Calculated properties

PbS (No. 63)
functional: r2SCAN+rVV10
remark: has imaginary modes
wavenumber of the most imaginary phonon mode: -14 cm-1
ω_max: 272 cm-1
highest zone-center longitudinal optical phonon frequency: 269 cm-1
experiment: PbS (Fm-3m): zone-centre LO phonon = 212 cm⁻¹ (single crystal, 298 K, infrared reflectivity oscillator fit)

CaMgIn4S8 (No. 160)
functional: r²SCAN
specific isochoric heat capacity cv at T = 298 K: 0.410 J/g·K

CuNbN2 (R-3m)
functional: r2SCAN + SOC
remark: The undoped crystal's own electrons and holes change the coefficient by 10 μV/K or more up to 10¹⁸ per cm³ at 600 K and up to 10¹⁹ at 900 K, and the second set's often at heavier doping and lower temperature too. Those values hang on the gap, and on giving electrons and holes the same relaxation time. r2SCAN usually makes a gap too narrow. HSE06 gives these bands a gap of 1.12 eV
thermoelectric power of the undoped crystal at 300 K: -3 uV/K
thermoelectric power of the undoped crystal at 600 K: -10 uV/K
thermoelectric power of the undoped crystal at 900 K: -27 uV/K

ZnScRhO4 (No. 74)
functional: r²SCAN
specific isochoric heat capacity cv at T = 298 K: 0.476 J/g·K

AgBi2SbS6 (No. 146)
functional: r2SCAN+rVV10
remark: without LO-TO splitting
ω_max(Γ): 321 cm-1

Ca3HfZr2N6 (C2/m), holes
functional: r2SCAN + SOC
remark: The undoped crystal's own electrons and holes change the coefficient by 10 μV/K or more up to 10¹⁸ per cm³ at 900 K, and the second set's often at heavier doping and lower temperature too. Those values hang on the gap, and on giving electrons and holes the same relaxation time. r2SCAN usually makes a gap too narrow. HSE06 gives these bands a gap of 1.38 eV
Seebeck coefficient S at T = 600 K and doping concentration 1e+18 cm⁻³: 564 uV/K
Seebeck coefficient S at T = 600 K and doping concentration 1e+19 cm⁻³: 369 uV/K
Seebeck coefficient S at T = 600 K and doping concentration 1e+20 cm⁻³: 188 uV/K
Seebeck coefficient S at T = 600 K and doping concentration 1e+21 cm⁻³: 76 uV/K

SbP3O9 (No. 20)
functional: r²SCAN
Fröhlich coupling constant α for holes: 8.51
mean energy of the longitudinal polar phonons: 41 meV

half-Heusler MgPdSb (F-43m)
functional: r²SCAN
average on-site harmonic force constant for magnesium: 67 N/m
average on-site harmonic force constant for palladium: 99 N/m
average on-site harmonic force constant for antimony: 116 N/m

BaTi5O11 (No. 14), negative charge carriers (e⁻)
functional: HSE
maximum S²σ/τ at 300 K: 5.4 ×10¹⁰ W/(m K² s)
maximum S²σ/τ at 600 K: 8.7 ×10¹⁰ W/(m K² s)
maximum S²σ/τ at 900 K: 9.6 ×10¹⁰ W/(m K² s)

ZnWO4 (No. 14)
functional: r²SCAN
remark: has imaginary modes
wavenumber of the most imaginary phonon mode: -180 cm-1
ω_max: 924 cm-1

CsCl-type CaPd (Pm-3m)
functional: r²SCAN
plasma frequency: 4.8 eV
rms Fermi velocity √⟨v_F²⟩: 0.76 ×10⁶ m/s
logarithmic average phonon frequency ω_log: 9.3 meV
λ-weighted rms phonon frequency √⟨ω²⟩: 14 meV
product λ⟨ω²⟩ of electron-phonon coupling strength and mean-square phonon energy: 28 meV²
energy below which phonons contribute 50% of the EPC constant λ: 8.2 meV

Sc5Ge3 (No. 193), at 600 K
functional: r²SCAN
remark: metallic, and in good metals electrons carry most of the heat; by r2SCAN, their part is 8.5 W/(m K) at 300 K; the lattice part leaves out scattering by electrons, so may be too high
phononic part of the thermal conductivity: 3.5 W/mK
lattice thermal conductivity without isotope scattering: 3.5 W/mK
lattice thermal conductivity at a crystallite size of 100 nm: 2.8 W/mK
phonon thermal diffusivity: 1.7 mm²/s
CV/V: 2.02 MJ/(m³ K)
anharmonic phonon line width in % of frequency (heat-capacity-weighted average): 1.5

BiScO3 (R-3), at 300 K
functional: r²SCAN
a-axis phonon thermal conductivity κph: 2.7 W/mK
lattice thermal conductivity κl in the b direction: 2.7 W/mK
lattice thermal conductivity κl in the c direction: 2.2 W/mK

RhSiTe3 (No. 148)
functional: r2SCAN+rVV10
ω_max: 504 cm-1
DOS-weighted average phonon frequency ωav: 172 cm-1
equivalent Debye temperature for the first phonon frequency moment: 330 K
widest gap in the phonon density of states: 137 cm-1
vibrational energy at 0 K: 32.0 meV/atom
specific isochoric heat capacity cv at T = 298 K: 0.225 J/g·K

Rb2PtSe2 (No. 71)
functional: r2SCAN+rVV10
E_f: -1.1 eV atom⁻¹

ErV2Al20 (No. 227)
functional: r²SCAN
wavenumber shift per unit pressure of the highest-lying mode: 6.8 cm-1/GPa
mode gamma of the highest-energy phonon: 1.55
minimum mode Grüneisen parameter for frequencies at or above 50 cm-1: 0.3
incompressibility: 102 GPa

half-Heusler TmNiSb, p-type carriers
functional: r2SCAN + SOC
remark: The undoped crystal's own electrons and holes change the coefficient by 10 μV/K or more up to 10¹⁹ per cm³ at 600 K and up to 10²⁰ at 900 K, and the second set's often at heavier doping and lower temperature too. Those values hang on the gap, and on giving electrons and holes the same relaxation time. In the DFT code and without spin-orbit coupling, HSE06 gives these bands a gap of 0.41 eV
Seebeck coefficient S at T = 900 K and doping concentration 1e+18 cm⁻³: 38 uV/K
Seebeck coefficient S at T = 900 K and doping concentration 1e+19 cm⁻³: 96 uV/K
Seebeck coefficient S at T = 900 K and doping concentration 1e+20 cm⁻³: 216 uV/K
Seebeck coefficient S at T = 900 K and doping concentration 1e+21 cm⁻³: 90 uV/K

ordered Sn0.25Ge0.25Si0.5 (No. 122)
functional: r2SCAN + SOC
remark: The undoped crystal's own electrons and holes change the coefficient by 10 μV/K or more up to 10¹⁹ per cm³ at 900 K, and the second set's often at heavier doping and lower temperature too. Those values hang on the gap, and on giving electrons and holes the same relaxation time. r2SCAN usually makes a gap too narrow. HSE06 gives these bands a gap of 0.97 eV
ni(600 K): 5.2e+16 cm⁻³
ni(900 K): 1.1e+18 cm⁻³

LaPdSbO6 (No. 149), at 300 K
functional: r²SCAN
median mean free path of heat-carrying phonons: 33 nm
κ-weighted median phonon speed: 2.6 km/s
median relaxation time of heat-carrying phonons: 13 ps

Ti3Sn (Cmcm)
functional: r²SCAN
wavenumber shift per unit pressure of the highest-lying mode: 4.4 cm-1/GPa
mode gamma of the highest-energy phonon: 1.86
minimum mode Grüneisen parameter for frequencies at or above 50 cm-1: 0.5
incompressibility: 109 GPa

monoclinic Pt3Si
functional: PBEsol + SOC
energy of the highest-frequency phonon mode: 51 meV

Ni2VO3(PO4) (Cm)
functional: r2SCAN+U and HSE06
static dielectric constant: 11

alpha-MnSe (Fm-3m)
functional: HSE
electronic part of the relative permittivity (εel): 8.06
RI: 2.84
birefringence: 0.000
below-gap reflectance: 0.230
electronic polarizability volume: 6.68 Å³ per formula unit
experiment: electronic permittivity = 8 (α, between 0.1 and 1.0 eV, infrared reflectivity dispersion analysis), refractive index = 2.83 (extrapolated to infinite wavelength)

AlSiTe (R-3m)
functional: r2SCAN + SOC
remark: The undoped crystal's own electrons and holes change the coefficient by 10 μV/K or more up to 10¹⁸ per cm³ at 900 K, and the second set's often at heavier doping and lower temperature too. Those values hang on the gap, and on giving electrons and holes the same relaxation time. r2SCAN usually makes a gap too narrow. HSE06 gives these bands a gap of 1.44 eV
thermoelectric power of the undoped crystal at 600 K: 192 uV/K
thermoelectric power of the undoped crystal at 900 K: 71 uV/K